| crystal | system | method | remark | electric quadrupole interaction constant C_Q(⁶⁷Zn) [MHz] |
|---|---|---|---|---|
| amorphous GaZnO_x (Ga/Zn = 1/2) | Zn atom (bonded to 5 O at 1.97 to 2.47 Å), defect-free, quenched sample 4 | r2SCAN with semicore states | such values missed their lab check; a learned potential made the glass | 18.6 |